First-principles data

Task: estimate the PBEsol result for monoclinic barium indium lead phosphide Ba2InPbP(010) surface [P2_1/m] (7.1 Å thick).
Answer: vacuum work function 3.54 eV

Task: estimate the HSE06 result for the (100) surface of CaPdPtGe2 [I-4m2] (6.4 Å film).
Answer: vacuum work function 3.94 eV

Q: What does r2SCAN give for the (001) surface plane of monoclinic W3Ag2 intermetallic [C2/m] (7.9 Å thick)?
A: The vacuum work function is 4.33 eV.

Task: estimate the vdW-DF2 result for the (110) surface plane of tetragonal Y5CuIn4 intermetallic [P4/mmm] (4.9 Å thick).
Answer: vacuum work function 3.55 eV

Task: estimate the vdW-DF result for the (110) surface of CoPt3 [Pmmm] (4.4 Å film).
Answer: vacuum work function 5.31 eV

Task: estimate the r²SCAN+SOC result for orthorhombic yttrium palladium silicide YPd2Si(100) surface [Pnma] (10.9 Å thick).
Answer: vacuum work function 4.45 eV

Q: What does optB86b-vdW give for the (101) surface plane of tetragonal PdNi2Al3 intermetallic [P4/mmm] (11.1 Å thick)?
A: The vacuum work function is 4.59 eV.

Task: estimate the HSEsol result for the (110) surface of Co2ZnAl3 [P4/mmm] (8.1 Å film) (remark: doubtful).
Answer: vacuum work function 4.63 eV

Q: What does HSEsol+SOC give for the (110) surface of IrRh2Pt [P4/mmm] (5.7 Å film)?
A: The vacuum work function is 5.39 eV.

Task: estimate the LDA result for the (100) surface plane of monoclinic NiAl2 intermetallic [C2/m] (19.3 Å thick).
Answer: vacuum work function 4.48 eV

Q: What does SCAN+rVV10 give for a (001)-oriented slab of Pd4Ni intermetallic (≈9-Å-thick layer, film plane {100} in the underlying cubic frame, outermost Pd exchanged for Pt)?
A: The vacuum work function is 5.98 eV.

Task: estimate the HSE06 result for the (10-10) surface plane of hexagonal Mg3Ir2PtIn3 intermetallic [P-62m] (13.2 Å thick).
Answer: vacuum work function 4.10 eV

Task: estimate the optB88-vdW result for the (100) surface of SrPd2InSi [P4/nmm] (6.5 Å film).
Answer: vacuum work function 3.85 eV

Q: What does HSE06 give for tetragonal niobium manganese phosphide NbMn4P2(001) surface [P4_2/mnm] (5.4 Å thick)?
A: The vacuum work function is 4.45 eV.

Q: What does r2SCAN give for the (100) surface plane of monoclinic ScZr2Au6 intermetallic [C2/m] (8.6 Å thick)?
A: The vacuum work function is 3.77 eV.

Task: estimate the r²SCAN+SOC result for monoclinic Y6As5Bi(010) surface [C2/m] (18.6 Å thick).
Answer: vacuum work function 3.66 eV

Task: estimate the MS-PBEl result for the (100) surface of CeCu2Si2 [I4/mmm] (4.0 Å film).
Answer: vacuum work function 3.72 eV

Task: estimate the r2SCAN result for the (100) surface of RuCo2Ni2 [C2/m] (10.8 Å film) (remark: doubtful).
Answer: vacuum work function 4.76 eV

Q: What does r2SCAN give for monoclinic Pb2Sn2SeTe3(010) surface [C2/m] (6.7 Å thick)?
A: The vacuum work function is 4.23 eV.

Task: estimate the r2SCAN result for a (100)-oriented slab of Y2Ni2Sn intermetallic (thickness: approx. 7 Å, indexing: ordered cell, substitution: Cu for outermost Ni) (remark: doubtful).
Answer: vacuum work function 3.12 eV

Task: estimate the r²SCAN+rVV10 result for tetragonal calcium iron cobalt carbide CaFeCoC2(100) surface [I-4m2] (8.5 Å thick).
Answer: vacuum work function 4.26 eV

Task: estimate the r2SCAN result for the (10-10) surface of ScTi2Zn6 [P6/mmm] (6.4 Å film).
Answer: vacuum work function 4.61 eV

Task: estimate the LDA result for tetragonal yttrium platinum arsenide YPt3As(100) surface [I4mm] (6.0 Å thick).
Answer: vacuum work function 4.47 eV

Task: estimate the GAM result for the (11-20) surface of BaCaF2 [R-3m] (10.9 Å film).
Answer: vacuum work function 2.22 eV

Q: What does PBEsol give for the (11-20) surface plane of hexagonal Co4PdNi intermetallic [P-6m2] (3.8 Å thick)?
A: The vacuum work function is 4.66 eV.

Task: estimate the PBEsol result for tetragonal hafnium molybdenum silicide HfMoSi4(110) surface [P4/mmm] (6.8 Å thick).
Answer: vacuum work function 4.14 eV

Q: What does r²SCAN+SOC give for the (100) surface plane of tetragonal BaRh2Zn2 intermetallic [I4/mmm] (9.0 Å thick)?
A: The vacuum work function is 3.55 eV.

Q: What does r2SCAN give for the (101) surface plane of tetragonal Ni2AuSn intermetallic [I4/mmm] (13.2 Å thick)?
A: The vacuum work function is 4.68 eV.

Q: What does PBEsol give for the (100) surface of NbRu5 [Cmmm] (5.7 Å film)?
A: The vacuum work function is 4.81 eV.

Task: estimate the r²SCAN+D3(BJ)-ATM result for the (101) surface plane of tetragonal Mg4Au5Al intermetallic [P4/mmm] (12.7 Å thick).
Answer: vacuum work function 3.89 eV

Task: estimate the r²SCAN+D3(BJ) result for tetragonal magnesium tin selenide Mg3SnSe4(100) surface [I-42m] (9.2 Å thick).
Answer: vacuum work function 5.46 eV

Q: What does LDA give for monoclinic titanium nickel arsenide Ti2NiAs(010) surface [P2_1/m] (3.6 Å thick)?
A: The vacuum work function is 3.90 eV.